crystal, symmetry, functional, net magnetic moment [μB per atom]
Ra2HgGe, "Fm-3m, no. 225", r2SCAN+rVV10, 0.00
SbO2, Pna21, r2SCAN meta-GGA, 0.00